| Compound | Symmetry | Functional | Remark | Result |
|---|---|---|---|---|
| orthorhombic HfMoSi$_4$C$_6$ | No. 25 | MACE-MPA-0 (machine-learned potential) | without LO-TO splitting | maximum zone-center phonon frequency (no LO-TO splitting) 786 cm^-1 |
| orthorhombic LaNb$_2$Ir$_2$ | No. 69 | HSE06 | - | volume 21.0 A^3/atom |